Simulation summary

Interstitial H (charge +1; 0.7 Å into the amorphous HfO2 from the interface; nearest its centre are H at 0.0 Å, O at 1.0 Å and O at 2.3 Å) in a stack of amorphous In3GaZn2O8 with an amorphous HfO2 overlayer was studied in PBEsol on HSE06 geometries (remark: atoms' shifts narrowly missed their lab check; one small model of the interface), where its initial-state shift in the 1s binding energy of one oxygen atom caused by the defect centered 1.0 Å away equals 1.38 eV, its initial-state shift in the 1s binding energy of one oxygen atom caused by the defect centered 2.3 Å away equals 0.32 eV, its initial-state shift in the 1s binding energy of one oxygen atom caused by the defect centered 2.5 Å away equals 0.17 eV, its average initial-state Hf 4f BE shift due to the defect for 2 atoms 2.6 Å from its center equals 0.31 eV, its average initial-state O 1s BE shift due to the defect for 3 atoms 2.7 Å from its center equals 0.12 eV and its initial-state shift in the 4f binding energy of one hafnium atom caused by the defect centered 2.8 Å away equals 0.20 eV.
A Ga dangling bond (backed by two As and one O) with added OH (charge 0; 0.2 Å into the amorphous Al2O3 from the interface; nearest its centre are O at 0.6 Å, H at 1.0 Å and Ga at 1.4 Å) in a stack of Al2O3 on cation-terminated In0.5Ga0.5As(001) was studied in PBEsol on HSE06 geometries (remark: atoms' shifts narrowly missed their lab check; one small model of the interface; the alloy is an ordered stand-in), where its initial-state shift in the 1s binding energy of one oxygen atom caused by the defect centered 3.3 Å away equals -0.04 eV, its initial-state Al 2p BE shift due to the defect for the atom with the lower of 2 distinct values 3.3 Å from its center equals 0.01 eV, its initial-state contribution to the defect-induced Al 2p binding-energy shift ΔEB of an individual atom 3.3 Å from the defect center (algebraically higher of 2 distinct shifts at that distance) equals 0.07 eV, its initial-state shift in the 2p binding energy of one aluminum atom caused by the defect centered 3.6 Å away equals 0.07 eV, its initial-state shift in the 3d binding energy of one indium atom caused by the defect centered 3.7 Å away equals -0.04 eV and its initial-state shift in the 1s binding energy of one oxygen atom caused by the defect centered 3.9 Å away equals 0.00 eV.
Within PBEsol on HSE06+D3(BJ) geometries, an O dangling bond (backed by three Hf) (charge -1; 2.0 Å into the amorphous HfO2 from the interface; nearest its centre are O at 0.0 Å, Hf at 2.2 Å and Hf at 2.2 Å) in a stack of a-HfO2 on monolayer MoS2 (remark: atoms' shifts narrowly missed their lab check; one small model of the interface) is found to have an average initial-state O 1s BE shift due to the defect for 2 atoms 3.0 Å from its center of -0.23 eV, an initial-state shift in the 1s binding energy of one oxygen atom caused by the defect centered 3.1 Å away of -0.21 eV, an initial-state O 1s BE shift due to the defect for the atom with the lower of 2 distinct values 3.2 Å from its center of -0.25 eV, an initial-state contribution to the defect-induced O 1s binding-energy shift ΔEB of an individual atom 3.2 Å from the defect center (algebraically higher of 2 distinct shifts at that distance) of -0.15 eV, an initial-state shift in the 4f binding energy of one hafnium atom caused by the defect centered 3.7 Å away of -0.17 eV and an average initial-state O 1s BE shift due to the defect for 2 atoms 3.8 Å from its center of -0.27 eV.
Within PBEsol on HSE06 geometries, an O vacancy (charge +2; 5.1 Å into the amorphous Al2O3 from the interface; nearest its centre are O at 1.5 Å, Al at 1.9 Å and Al at 2.1 Å) in a stack of amorphous Al2O3 with an amorphous HfO2 overlayer (remark: atoms' shifts narrowly missed their lab check; one small model of the interface; includes a wider rearrangement of the stack) is found to have an initial-state shift in the 1s binding energy of one oxygen atom caused by the defect centered 1.5 Å away of 1.51 eV, an initial-state shift in the 2p binding energy of one aluminum atom caused by the defect centered 1.9 Å away of 0.75 eV, an initial-state shift in the 2p binding energy of one aluminum atom caused by the defect centered 2.1 Å away of 1.00 eV, an initial-state shift in the 1s binding energy of one oxygen atom caused by the defect centered 2.4 Å away of 1.26 eV, an initial-state O 1s BE shift due to the defect for the atom with the lower of 2 distinct values 2.5 Å from its center of 0.56 eV and an initial-state contribution to the defect-induced O 1s binding-energy shift ΔEB of an individual atom 2.5 Å from the defect center (algebraically higher of 2 distinct shifts at that distance) of 1.52 eV.
An O dangling bond (backed by two Al) (charge -1; 1.1 Å into the amorphous Al2O3 from the interface; nearest its centre are O at 0.0 Å, Al at 1.7 Å and Al at 1.7 Å) in a stack of a-Al2O3 on monolayer MoS2 was studied in PBEsol on HSE06+D3(BJ) geometries (remark: atoms' shifts narrowly missed their lab check; one small model of the interface; includes a wider rearrangement of the stack), where its initial-state shift in the 1s binding energy of one oxygen atom caused by the defect centered 0.0 Å away equals -2.14 eV, its initial-state Al 2p BE shift due to the defect for the atom with the lower of 2 distinct values 1.7 Å from its center equals -0.84 eV, its initial-state contribution to the defect-induced Al 2p binding-energy shift ΔEB of an individual atom 1.7 Å from the defect center (algebraically higher of 2 distinct shifts at that distance) equals -0.63 eV, its initial-state shift in the 1s binding energy of one oxygen atom caused by the defect centered 2.7 Å away equals -0.76 eV, its initial-state shift in the 1s binding energy of one oxygen atom caused by the defect centered 2.8 Å away equals -0.32 eV and its initial-state shift in the 1s binding energy of one oxygen atom caused by the defect centered 2.9 Å away equals -0.42 eV.
An O vacancy with added N (charge -1; 0.1 Å into the amorphous In3GaZn2O8 from the interface; nearest its centre are N at 0.0 Å, Al at 1.8 Å and Ga at 1.9 Å) in a stack of amorphous In3GaZn2O8 with an amorphous Al2O3 overlayer was studied in PBEsol on HSE06 geometries (remark: atoms' shifts narrowly missed their lab check; one small model of the interface), where its initial-state shift in the 1s binding energy of one oxygen atom caused by the defect centered 2.8 Å away equals -0.48 eV, its initial-state shift in the 2p binding energy of one aluminum atom caused by the defect centered 2.8 Å away equals 0.23 eV, its defect-induced O 1s XPS binding energy shift in the initial-state approximation for an atom located 2.9 Å from the center of the defect, ranked 3rd of the 3 types there in descending order of value equals -0.55 eV, its initial-state contribution to the defect-induced O 1s binding-energy shift ΔEB of an individual atom 2.9 Å from the defect center (algebraically 2nd highest of 3 distinct shifts at that distance) equals -0.32 eV, its defect-induced O 1s XPS binding energy shift in the initial-state approximation for the one atom of the highest-valued of 3 types located 2.9 Å from the center of the defect equals 0.63 eV and its initial-state shift in the 1s binding energy of one oxygen atom caused by the defect centered 3.1 Å away equals -0.18 eV.
Within PBEsol on r²SCAN geometries, interstitial F (2.1 Å into the monoclinic ZrO2(010) from the electrode's outer plane; nearest its centre are F at 0.0 Å, Ti at 2.1 Å and Zr at 2.2 Å) in a stack of (010)-oriented monoclinic ZrO2 between two (001)-oriented TiN electrodes with O added at an areal density of 5.5 nm⁻² (remark: atoms' shifts narrowly missed their lab check; one small model of the interface; includes a wider rearrangement of the stack) is found to have an initial-state O 1s BE shift due to the defect for the atom with the lower of 2 distinct values 3.4 Å from its center of -0.03 eV, an initial-state contribution to the defect-induced O 1s binding-energy shift ΔEB of an individual atom 3.4 Å from the defect center (algebraically higher of 2 distinct shifts at that distance) of 0.03 eV, an initial-state shift in the 1s binding energy of one oxygen atom caused by the defect centered 3.5 Å away of 0.24 eV and an initial-state shift in the 2p binding energy of one titanium atom caused by the defect centered 3.5 Å away of -0.01 eV.
Interstitial H (charge -1; 3.2 Å into the amorphous Al2O3 from the interface at the N face (000-1) of GaN; nearest its centre are H at 0.0 Å, Al at 1.7 Å and Al at 1.8 Å) in a stack of Al2O3 on GaN(0001) was studied in PBEsol on HSE06 geometries (remark: atoms' shifts narrowly missed their lab check; one small model of the interface; the glass has partly ordered; includes a wider rearrangement of the stack), where its defect-induced O 1s XPS binding energy shift in the initial-state approximation for an atom located 2.6 Å from the center of the defect, ranked 3rd of the 4 types there in descending order of value equals -0.51 eV, its initial-state contribution to the defect-induced O 1s binding-energy shift ΔEB of an individual atom 2.6 Å from the defect center (algebraically 2nd highest of 4 distinct shifts at that distance) equals -0.38 eV, its defect-induced O 1s XPS binding energy shift in the initial-state approximation for the one atom of the highest-valued of 4 types located 2.6 Å from the center of the defect equals -0.32 eV, its initial-state shift in the 1s binding energy of one oxygen atom caused by the defect centered 2.9 Å away equals -0.36 eV, its initial-state shift in the 1s binding energy of one oxygen atom caused by the defect centered 3.0 Å away equals 0.02 eV and its initial-state Al 2p BE shift due to the defect for the atom with the lower of 2 distinct values 3.1 Å from its center equals -0.41 eV.